DFT results

When Si at the Σ9 (114)[1-10] symmetric tilt grain boundary in bcc Mo (substituting for Mo, 1.19 solute atoms per nm²) is calculated with PBEsol + Landauer transport (remark: the same calculation in r2SCAN missed its lab check on pure metals' clean boundaries), the additional specific resistance due to the solute is -0.028 fΩ m², the resistance-area product is 0.813 fΩ m², the 1 − T̄ (T̄ = mean electron transmission probability) is 50.8 % and the Landauer–Büttiker conductance per unit area is 0.6249 ×10¹⁵ S/m². We ran PBEsol + Landauer transport on Cl at the (10-12)[1-210] symmetric tilt grain boundary in hcp Ru (substituting for Ru, 1.46 solute atoms per nm²) (remark: the same calculation in r2SCAN missed its lab check on pure metals' clean boundaries; may not be converged) and found that its additional specific resistance due to the solute is 0.050 fΩ m², its resistance-area product is 0.594 fΩ m², its 1 − T̄ (T̄ = mean electron transmission probability) is 50.7 % and its Landauer–Büttiker conductance per unit area is 0.8540 ×10¹⁵ S/m².